crystal & space group & method & result \\
\hline
SnGeCl4 & Amm2 & HSE06 & calculated band-gap energy 1.7 eV \\
rubidium lithium yttrium bromide Rb2LiYBr6 & I4/m & r²SCAN & ΔE_f -2.0 eV per atom \\
Sr2SF2 & P-3m1 & optB86b-vdW & calculated density 3.97 g/cc \\
PbMgAu2S4 & I-4 & r²SCAN+rVV10 & net magnetization 0.0 μB/atom \\
MoTc3 & Pm-3m & r²SCAN & ΔE_f 0.1 eV per atom \\
BaIr2BP & P4/mmm & r²SCAN & calculated density 9.94 g/cc; cohesive energy of the solid 5.95 eV per atom; D(E_F) 0.27 per eV per atom \\
LuSbO3 & R-3 & HSE06 & calculated minimum direct band gap 4.84 eV \\
lithium nickel manganese oxide Li2Ni2MnO5 & C2/m & r²SCAN+U & net magnetization 0.0 μB/atom \\
La-Lu compound La7Lu & P-6m2 & r²SCAN+rVV10 & mean atomic volume 36 Å³/atom \\
TaO2I & Cmcm & r²SCAN+rVV10 & exfoliation energy per unit area 17.0 meV/Å^2 \\
BaInGe5 & Cmc21 & r²SCAN+rVV10 & mean atomic volume 24 Å³/atom \\
cubic double perovskite Sr2MgMoO6 & - & r²SCAN & ΔE_f -2.9 eV per atom \\
tantalum cadmium carbide Ta22Cd5C22 & I4/mmm & r²SCAN & net magnetization 0.0 μB/atom \\
Mg3GaN3 & R3m & r²SCAN & maximum piezoelectric coupling k² of a plate's thickness-extension mode 0.1 %; maximum longitudinal piezoelectric strain coefficient d 1.4 pC/N; maximum longitudinal piezoelectric stress coefficient 0.19 C m⁻²; peak longitudinal piezo voltage constant g 15.4 mV m/N; hydrostatic piezoelectric strain constant 0.7 pC/N; orientation-optimized shear piezoelectric coefficient 2.9 pC/N \\
Cs2SnF4 & Cmcm & r²SCAN+rVV10 & ΔE_f -2.8 eV per atom \\
cubic perovskite CsMgF3 & - & DD-r²SCANH with spin-orbit coupling & DD-r2SCANH minimum direct gap minus fundamental gap 0.06 eV \\